Compound	Space group	Case	Functional	Remark	Result
bixbyite yttrium oxide	-	Y vacancy defect paired with a N dopant on an O site, +2 charge state, on the yttrium site with 6 oxygen neighbors between 2.25 and 2.33 Å	r²SCAN	such values missed their lab check, which had only other elements	initial-state Y 3d core-level binding-energy shift relative to the perfect crystal (single atom 3.3 Å from the defect center, lower value of the 2 inequivalent sites at that distance) 0.46 eV; initial-state Y 3d core-level binding energy shift relative to the pristine crystal for an atom 3.3 Å from the defect center (higher value of 2 inequivalent site types at that distance) 0.83 eV; initial-state Y 3d core-level binding energy shift relative to the pristine crystal for an atom 3.4 Å from the defect center 0.64 eV; initial-state Y 3d core-level binding energy shift relative to the pristine crystal for an atom 3.7 Å from the defect center 0.76 eV; initial-state Y 3d core-level binding energy shift relative to the pristine crystal for an atom 3.8 Å from the defect center 0.78 eV; initial-state Y 3d core-level binding energy shift relative to the pristine crystal for an atom 4.1 Å from the defect center 0.12 eV
reaction Rh(CH2CHCH2)(CO)* → Rh(CH2CHCH2)* + CO* on Si-terminated MnP-type RhSi(011) (axes b < a < c) precovered with 6.3 Cl per nm²	-	1.58 nm² of surface per periodic cell	harmonic transition-state theory on rev-vdW-DF2	this method missed its lab check on clean surfaces' barriers; the barrier may be far too high, as the path may not begin at the reactant's lowest pose	lg(k$_{fwd}$/s⁻¹) at 200 °C 2.7; lg(k$_{fwd}$/s⁻¹) at 300 °C 4.5; lg(k$_{fwd}$/s⁻¹) at 400 °C 5.8; log10 of the site-normalized backward rate constant in s⁻¹ at unit coverages, 300 °C 2.5
the reaction RuCl2(CO)3* → RuCl2(CO)2* + CO* on Ru(0001) precovered with 3.9 C2H5 per nm²	-	1.02 nm² cell	rev-vdW-DF2	-	ruthenium-carbon distance in the activated complex (bond being broken) 3.19 angstrom; magnitude of the imaginary vibrational wavenumber at the saddle point, slab kept rigid 96 1/cm; net Bader charge on the adsorbate in the activated complex -1.38 e; ZPE difference between transition state and initial state -0.01 eV
In-Ga-Zn oxide (amorphous, 2:3:1 metal atomic ratio)	-	O atom (bonded to 2 Ga; 3.45 Å from the defect) at an O vacancy with one H 3.9 Å away (charge -1; as H on metal; the missing O was bonded to 1 In, 2 Ga and 1 Zn; the metals nearest to the vacant site are Zn at 1.5 Å, Ga at 1.8 Å, Ga at 2.1 Å, Zn at 2.6 Å and In at 3.6 Å)	r²SCAN	not checked against measurements; a learned potential made the glass; metals trap two of the electrons, and in HSE06 such forms are almost never as stable as charge +1; without the cell's charged background, about 0.2 eV higher per unit of positive charge; with the core hole its sign may differ	initial-state O 1s core-level binding energy shift relative to the O average in the defect-free film -0.59 eV; initial-state O 1s core-level shift (CLS) from the same atom's binding energy in the pristine structure 0.13 eV
a-InGaZnO$_4$	-	H atom (neighbours Ga at 1.66 Å (which has 4 O), Zn at 1.77 Å (4 O); nearest O at 2.43 and 2.48 Å) at an O vacancy holding one H (charge -1; as H on metal; the missing O was bonded to 2 In and 1 Zn; nearest metals In at 1.8 Å, In at 1.9 Å, Zn at 2.2 Å, Ga at 2.8 Å and Ga at 3.0 Å)	HSE06 on r2SCAN geometries	such values missed their lab check, which had only other elements; a learned potential made the glass; the structure isn't a minimum in HSE06; it may ionize in a larger cell; metals trap two of the electrons, and in HSE06 such forms are almost never as stable as charge +1	²H quadrupole coupling C_Q (eQV_zz/h) 0.065 MHz; asymmetry parameter of the nuclear quadrupole interaction 0.28
m-zirconia	-	Sc dopant on a Zr site paired with a Ga dopant on a Zr site, spin-1/2 center with charge -1 and roughly C1 symmetry	r2SCAN on HSE06 geometries	this charge is never the stable one	total spin population on the Ga atoms -0.01 electrons; total spin population on the O atoms 1.04 electrons; total spin population on the Sc atoms -0.01 electrons; total spin population on the Zr atoms -0.02 electrons
Zr$_2$Al$_2$O$_7$ (amorphous)	-	one Kr atom, lowest-energy site in one cell, centered 1.58 Å from the nearest atom of the pristine glass, shortest contact Kr–O 2.58 Å	PBE0-D3(BJ) on r2SCAN+rVV10 geometries	not checked against measurements; a learned potential made the glass; bonds of the glass change	solution energy E$_{sol}$ (gas-phase reference, negative = bound) 2.39 eV
Si2N2O	Cmc21	B on Si's site next to O on N's site, in its lowest form at each charge	HSE06	not checked against measurements	Ω$_{rel}$ for q = +1 with E$_F$ at the valence-band maximum -7.6 Å3; relaxation volume for q = +1, E$_F$ at the CBM 1.7 Å3
Rh(C2H4)2(acac) adsorbed on Rh(211) precovered with 4.5 Si per nm²	-	1.78 nm² cell, acac: acetylacetonate	rev-vdW-DF2	-	nearest surface Si distance from adsorbate Rh 2.28 angstrom; nearest surface Si distance from adsorbate C 1.91 angstrom; nearest surface Rh distance from adsorbate C 2.11 angstrom; nearest surface Si distance from adsorbate O 1.74 angstrom; nearest surface Rh distance from adsorbate O 2.19 angstrom; r$_{max}$(Rh–C), adsorbate-internal bonds 2.22 angstrom
aluminum nitride	P6$_3$mc	substitutional Ge on the Al site at a pure-edge threading dislocation (b = a), Burgers vector 1/3⟨11-20⟩, line along [0001], glide plane (1-100), core structure: 4 ring, one defect per 10.0 Å of line	HSE06 on r2SCAN geometries	the same calculation in r2SCAN missed its lab check in Si; the clean core has a lower form, which was corrected for; the core shifts or is rebuilt, so it depends on the defects' spacing	binding energy to the dislocation (positive = attractive) at a Fermi level 0.5 eV above the VBM 0.29 eV; binding energy to the dislocation (positive = attractive) at a Fermi level 3.72 eV above the VBM 2.62 eV
ordered InAs$_{0.25}$P$_{0.75}$	P$\bar{4}$3m	interstitial Fe, chemically ordered alloy	r2SCAN+rVV10 with HSE06 band edges	a lower state may be missing; a further charge may be stable	most positive stable charge state 2 e; minimum stable charge state 0.00 e
isolated Ta adatom at the B-type step (triangular microfacet) on Pt(111)	-	-	transition-state theory on PBEsol	the same calculation in r2SCAN+rVV10 missed its lab check on barriers; the adatom is metastable, as it's lower once it enters or rearranges the surface; the prefactor is assumed, and may be tenfold off; only a scale, as the barrier is under 3 kT	push-out rate per path for descending the step at 100 °C 2.3e+11 s⁻¹; push-out rate per path for descending the step at 250 °C 4.9e+11 s⁻¹; push-out rate per path for descending the step at 400 °C 7.5e+11 s⁻¹
tetragonal polymorph of ZrO$_2$ (P42/nmc) with 6.25% of its cation sites taken by Zn and 6.25% by Mo	-	σ = 0, single SQS configuration, Zr$_{28}$Zn$_2$Mo$_2$O$_{64}$	HSE06 on r2SCAN+rVV10 geometries	not checked against measurements; the tetragonal cell is distorted, and is tetragonal only on average	HOMO energy relative to the polar Pca2_1 phase, anion-aligned 0.03 eV; ΔE$_{CBM}$ vs polar Pca21 phase (anion alignment) 0.22 eV
anatase titanium dioxide	I4$_1$/amd	Ti vacancy defect, overall spin moment 0 μB when the defect charge is -2, 1 μB when it is -3, metastable arrangement when it is -2	HISS	one charge is never the lowest (negative U); a lower electronic state was found; one vibration describes it poorly; the carrier changes its orbital on the way; the host also self-traps holes; such barriers missed their lab check, and real ones can be far lower	classical hole-capture energy barrier from the crossing of the configuration-coordinate curves, initial charge -3 0.73 eV
the reaction CCHCHCHCHC* → CCHCHCHCC* + H* on Ir(111) precovered with 3.9 N per nm²	-	1.03 nm² cell	rev-vdW-DF2	-	carbon-hydrogen distance in the activated complex (bond being broken) 1.41 angstrom; magnitude of the imaginary vibrational wavenumber at the saddle point, slab kept rigid 1170 1/cm; net Bader charge on the adsorbate in the activated complex -0.48 e; ZPE difference between transition state and initial state -0.19 eV
In-Ga-Zn oxide (amorphous, 1:3:2 metal atomic ratio)	-	O atom (bonded to 2 Ga and 1 Zn; 3.28 Å from the defect) at an O vacancy with one H 2.6 Å away (charge -1; as H on metal; the missing O was bonded to 1 Ga and 3 Zn; the metals nearest to the vacant site are Ga at 1.5 Å, Zn at 1.7 Å, Zn at 1.8 Å, Zn at 3.0 Å and Ga at 3.3 Å)	r²SCAN	not checked against measurements; a learned potential made the glass; metals trap two of the electrons, and in HSE06 such forms are almost never as stable as charge +1; without the cell's charged background, about 0.2 eV higher per unit of positive charge; with the core hole its sign may differ	initial-state O 1s core-level binding energy shift relative to the O average in the defect-free film 0.04 eV; initial-state O 1s core-level shift (CLS) from the same atom's binding energy in the pristine structure -0.18 eV